Formula  Space group  Functional  Average Bader charge of Rb [e]  Average Bader charge of Cr [e]  Average Bader charge of O [e]
orthorhombic rubidium chromium oxide (Rb2CrO4)  Pnma  r2SCAN  0.89  2.15  -0.98